First-principles data

compound & space group & system & method & remark & result \\
\hline
cubic Ag1 Au4 Cu3 Hf4 Mg4 & #215 & constrained to the Mg4Hf4Cu3AgZn4 lattice & rMS-RPBEl & doubtful & average DOS within approximately ±0.4 eV of the Fermi level 0.430 states/eV per atom \\
AuIn2 & Pnma & -1% biaxial strain in the (010) plane & r²SCAN & - & average DOS within approximately ±0.4 eV of the Fermi level 0.378 states/eV per atom; average in-plane stress (tensile positive) -0.908 GPa \\
monoclinic As1 Pb1 & #12 & -3% uniaxial deformation along [001] & revTPSS & - & average DOS within approximately ±0.4 eV of the Fermi level 0.226 states/eV per atom \\
monoclinic Hg1 Pb1 Te2 & #12 & - & LDA (VWN)+SOC & - & average DOS within approximately ±0.4 eV of the Fermi level 0.402 states/eV per atom \\
monoclinic Co5 Ni5 Pd2 & #12 & -3% biaxial (010) strain at constant perpendicular cell length & r²SCAN & - & average DOS within approximately ±0.4 eV of the Fermi level 0.819 states/eV per atom; spin polarization P close to the Fermi level -68.05 %; maximum atom-resolved spin moment 1.981 Bohr magnetons; strain energy 34.05 meV per atom; average in-plane stress (tensile positive) -16.86 GPa \\
triclinic C4 N5 S3 & #2 & +2% isotropic strain within the (100) plane & vdW-DF3-opt1 & - & average DOS within approximately ±0.4 eV of the Fermi level 0.181 states/eV per atom \\
tetragonal Ce1 Si2 & #141 & - & HSE & - & average DOS within approximately ±0.4 eV of the Fermi level 0.931 states/eV per atom \\
trigonal Al2 As1 In4 N5 & #156 & constrained to the In4Ga2N5As lattice & r²SCAN & - & average DOS within approximately ±0.4 eV of the Fermi level 0.153 states/eV per atom \\
NbSe3 & P21/m & - & rev-vdW-DF2 & doubtful & average DOS within approximately ±0.4 eV of the Fermi level 0.338 states/eV per atom \\
cubic Al1 Co3 Mo4 Nb8 & #221 & - & GGA-PBEsol & - & average DOS within approximately ±0.4 eV of the Fermi level 0.809 states/eV per atom; spin polarization P close to the Fermi level 9.27 %; maximum atom-resolved spin moment 0.745 Bohr magnetons \\
monoclinic Fe2 Pd5 & #15 & -0.8% uniaxial deformation along [010] & GGA-PBEsol & - & average DOS within approximately ±0.4 eV of the Fermi level 0.856 states/eV per atom; spin polarization P close to the Fermi level -54.76 %; maximum atom-resolved spin moment 3.125 Bohr magnetons; strain energy 0.505 meV per atom; uniaxial stress σ (positive in tension) -1.594 GPa \\
rhombohedral Al10 Ta1 Ti1 & #148 & -1.5% biaxial (11-20) strain at constant perpendicular cell length & DFT-LDA & - & average DOS within approximately ±0.4 eV of the Fermi level 0.448 states/eV per atom \\
trigonal S2 Se4 Te4 Ti5 & #156 & - & rev-vdW-DF2 & - & average DOS within approximately ±0.4 eV of the Fermi level 0.502 states/eV per atom \\
monoclinic S5 Se3 Ta1 W3 & #8 & -2% isotropic strain within the (100) plane & rev-vdW-DF2 & - & average DOS within approximately ±0.4 eV of the Fermi level 0.318 states/eV per atom; strain energy 12.77 meV per atom; average in-plane stress (tensile positive) -5.410 GPa \\
orthorhombic Pb1 Si1 Sr1 & #62 & - & DFT-LDA & - & average DOS within approximately ±0.4 eV of the Fermi level 0.543 states/eV per atom \\
monoclinic C4 Hf3 O2 S2 Sn5 & #6 & - & WC & - & average DOS within approximately ±0.4 eV of the Fermi level 0.176 states/eV per atom \\
WCd12 & Im-3 & - & AM05 & - & average DOS within approximately ±0.4 eV of the Fermi level 0.410 states/eV per atom \\
orthorhombic Ag1 Au2 Ca1 In3 Y2 & #46 & - & DFT-LDA & - & average DOS within approximately ±0.4 eV of the Fermi level 0.473 states/eV per atom \\
rhombohedral Al3 In5 N4 Sb4 & #160 & - & PBEsol+D3(BJ) & - & average DOS within approximately ±0.4 eV of the Fermi level 0.323 states/eV per atom \\
Bi2O5 & C2/c & - & r²SCAN & - & average DOS within approximately ±0.4 eV of the Fermi level 0.524 states/eV per atom \\
hexagonal Au1 Mn3 V2 & #194 & - & AM05 & - & average DOS within approximately ±0.4 eV of the Fermi level 1.155 states/eV per atom \\
monoclinic Mo3 Te8 Ti1 & #12 & constrained to the Zr3TiTe8 lattice & r2SCAN+rVV10 & - & average DOS within approximately ±0.4 eV of the Fermi level 0.508 states/eV per atom; spin polarization P close to the Fermi level 16.83 %; maximum atom-resolved spin moment 2.032 Bohr magnetons \\
trigonal Ga3 Mn2 & #164 & AFM, alternating (11-20) planes & GGA-PBEsol & - & average DOS within approximately ±0.4 eV of the Fermi level 0.896 states/eV per atom; maximum atom-resolved spin moment 1.630 Bohr magnetons; total energy relative to the ferromagnetically initialized calculation 99.29 meV per Mn atom \\
orthorhombic C1 Fe2 V1 & #33 & -2.25% uniaxial deformation along [100] & GGA-PBEsol & - & average DOS within approximately ±0.4 eV of the Fermi level 0.956 states/eV per atom; spin polarization P close to the Fermi level -14.79 %; maximum atom-resolved spin moment 0.773 Bohr magnetons; strain energy 5.329 meV per atom; uniaxial stress σ (positive in tension) -8.111 GPa \\